| formula | space group | functional | result | experimental value |
|---|---|---|---|---|
| ordered Zr<sub>0.25</sub>Ti<sub>0.75</sub>Si<sub>0.75</sub>Ge<sub>0.25</sub> | Pm | GGA-PBEsol | unit-cell edge length a 5.092 Å; unit cell dimension b 3.640 Å; cell parameter along the c axis 7.148 Å; crystallographic density D<sub>x</sub> 5.242 g/cm³; average nearest-neighbor distance 2.509 Å; conventional unit cell angle β 110.5 ° | - |
| rock-salt NaCl | Fm-3m | r²SCAN | unit-cell edge length a 5.593 Å; crystallographic density D<sub>x</sub> 2.218 g/cm³; average nearest-neighbor distance 2.797 Å | a = 5.641 Å (299 K, X-ray diffraction), density = 2.17 g/cm³ (rock salt) |
| ordered Rb<sub>0.5</sub>K<sub>0.5</sub>VF<sub>5</sub> | Pmc2<sub>1</sub> | PBE+U | unit-cell edge length a 5.746 Å; unit cell dimension b 7.844 Å; cell parameter along the c axis 10.25 Å | - |
| In<sub>5</sub>AlAs<sub>6</sub> | Cm | r²SCAN | unit-cell edge length a 22.17 Å; unit cell dimension b 4.268 Å; cell parameter along the c axis 7.390 Å; crystallographic density D<sub>x</sub> 5.292 g/cm³; average nearest-neighbor distance 2.578 Å; conventional unit cell angle β 109.5 ° | - |